Calculated properties

According to HSE, a lead substitutional on bismuth (PbBi) (site 2 of 2) in Bi₃La₄Te [I4/mmm] (6.67% Pb-doped) has an average DOS within approximately ±0.4 eV of the Fermi level of 0.249 states/eV per atom.
At the HSE level, a lithium substitutional on gold (LiAu) in auricupride (Cu₃Au) (1 out of 8) shows an average DOS within approximately ±0.4 eV of the Fermi level of 0.221 states/eV per atom.
According to WC, V substituting for Mo in MoNi5 [F-43m] (25% V) has an average DOS within approximately ±0.4 eV of the Fermi level of 1.008 states/eV per atom.
According to mTASK, YCu2P2 [P4/nmm] has an average DOS within approximately ±0.4 eV of the Fermi level of 0.193 states/eV per atom.